Relaxed structures from a DFT study of Ar at the coincidence interface of Cu(111) with β-Si3N4(0001)

They can include metastable forms and reference structures, such as a clean host or a free molecule. Learned potentials proposed many of the starting structures, and made any amorphous part.

A slab (ArCu60N32Si24), relaxed in r2SCAN with the first 23 atoms held:
117
Lattice="7.5849 0 0 -3.7924 6.5687 0 0 0 37.65" pbc="T T F"
N 2.398 0.211 15.464
N 6.218 1.977 15.464
Si 0.215 2.674 15.516
N 0.006 4.386 15.549
N 2.779 4.402 15.464
Si -1.581 5.061 15.516
Si 1.384 5.423 15.516
Si 2.376 1.151 16.909
Si 5.415 1.488 16.909
N 1.024 2.183 16.947
N 3.798 2.197 16.91
Si 3.604 3.951 16.909
N -2.411 4.607 16.947
N 1.406 6.37 16.947
Cu 0.073 2.856 18.585
Cu -1.353 5.094 18.585
Cu 1.298 5.21 18.585
Cu 3.698 0.677 18.944
Cu 5.165 2.87 18.944
Cu 2.532 3.043 18.944
Cu 1.276 0.68 18.962
Cu 6.373 0.77 18.962
Cu 3.747 5.14 18.962
Ar -2.528 4.421 4.206
N 0.004 4.388 6.503
N 2.363 0.264 6.71
N 6.194 1.924 6.713
N 2.826 4.402 6.718
Si -1.442 5.253 6.949
Si -0.025 2.712 6.973
Si 1.465 5.198 6.976
Si 2.405 1.184 8.115
Si 5.373 1.497 8.118
Si 3.616 3.912 8.118
N 3.799 2.198 8.156
N 1.031 2.269 8.222
N -2.344 4.561 8.21
N 1.326 6.336 8.223
N 2.35 0.248 9.639
N 6.21 1.919 9.642
N 0.005 4.386 9.644
N 2.834 4.426 9.642
Si 0.185 2.66 9.697
Si -1.58 5.096 9.689
Si 1.411 5.405 9.698
Si 2.412 1.17 11.1
Si 5.38 1.51 11.102
N 1.013 2.192 11.133
N 3.798 2.197 11.111
Si 3.603 3.911 11.101
N -2.397 4.611 11.128
N 1.402 6.356 11.134
N 2.387 0.226 12.563
N 6.211 1.961 12.564
Si 0.203 2.672 12.589
N 0.006 4.386 12.589
N 2.798 4.405 12.564
Si -1.577 5.072 12.586
Si 1.392 5.414 12.589
Si 2.409 1.169 14.017
Si 5.382 1.508 14.017
N 1.011 2.185 14.038
N 3.798 2.196 14.043
Si 3.603 3.913 14.017
N -2.402 4.617 14.037
N 1.41 6.357 14.038
Cu 0.005 4.387 20.654
Cu -1.215 2.215 20.94
Cu 1.266 2.21 20.926
Cu -2.511 4.383 20.927
Cu 2.494 4.416 20.939
Cu -1.267 6.528 20.939
Cu 1.258 6.567 20.927
Cu 0.004 0.008 20.981
Cu 3.797 2.197 20.958
Cu 0.002 1.477 23.006
Cu 2.522 1.46 22.987
Cu 5.067 1.471 22.989
Cu -1.251 3.67 22.96
Cu 1.244 3.669 22.956
Cu 3.783 3.669 22.988
Cu -2.527 5.843 23.007
Cu -0.002 5.832 22.959
Cu 2.52 5.85 23.005
Cu 3.791 0.737 25.037
Cu -0.003 2.937 25.049
Cu 2.516 2.93 25.035
Cu 5.053 2.938 25.036
Cu 1.253 5.12 25.049
Cu 1.254 0.742 25.061
Cu 6.319 0.737 25.062
Cu -1.266 5.116 25.051
Cu 3.79 5.125 25.061
Cu 2.519 0.012 27.103
Cu 5.047 0.011 27.11
Cu 7.574 0.013 27.141
Cu -1.272 2.205 27.1
Cu 1.253 2.206 27.111
Cu 3.782 2.203 27.096
Cu -2.535 4.395 27.112
Cu -0.01 4.392 27.124
Cu 2.517 4.394 27.1
Cu 2.497 1.465 29.137
Cu 5.06 1.466 29.137
Cu 3.776 3.685 29.137
Cu -0.016 1.512 29.185
Cu -1.263 3.674 29.186
Cu 1.234 3.676 29.188
Cu -2.512 5.839 29.184
Cu -0.015 5.836 29.186
Cu 2.483 5.835 29.186
Cu 1.247 0.745 31.133
Cu 6.308 0.742 31.135
Cu 3.779 0.787 31.123
Cu 2.553 2.912 31.123
Cu 5.005 2.912 31.122
Cu 3.781 5.127 31.135
